| Compound | Symmetry | Method | ΔH_f [eV/atom] |
|---|---|---|---|
| A15 V3Sb | No. 223 | GGA-PBE | -0.21 |
| LiZnPS4 | No. 82 | r²SCAN | -0.79 |